Calculated properties

Formula; Space group; Case; Method; Result
VSe; P63/mmc; double counting: following, bands: r2scan, kelvin: 600; r²SCAN+DMFT at 600 K, paramagnetic; "max. long-lived local moment mz (DMFT, PM phase) 2.89 Bohr magnetons; largest DMFT instantaneous on-site magnetic moment (z component) 3.02 Bohr magnetons"
Zr3NbFe8 (112) surface; P-4m2, tetragonal; -; r²SCAN+rVV10; surface energy per unit area 2.81 J/m^2